Si(OH)3-OSi(CH3)3 (cluster model of a silylated oxide or low-k film) undergoing Si-O bond cleavage by HF in water, 3 further explicit waters, etchant at 1 mol/L, associative path
functional: LC-ωPBE-D3(BJ)/SMD//B3LYP-D4
remark: this method missed its lab check; the change with temperature is unreliable
base-10 logarithm of the per-bond Eyring rate in s⁻¹ at 80 °C and an etchant concentration of 1 mol L⁻¹: 1.8

H2PO4⁻-mediated Si–N bond breaking in the Si(NHSiH3)(NH2)2-NH2 cluster model of silicon nitride in water, 3 further explicit waters, etchant at 1 mol/L, associative path
functional: LC-ωPBE-D3(BJ)/SMD//B3LYP-D4
remark: this method missed its lab check; the change with temperature is unreliable; ωB97M-V's Si-N barriers are far below those from measured etch rates
base-10 logarithm of the per-bond Eyring rate in s⁻¹ at 80 °C and an etchant concentration of 1 mol L⁻¹: 7.8
base-10 logarithm of the per-bond Eyring rate in s⁻¹ at 160 °C and an etchant concentration of 1 mol L⁻¹: 6.9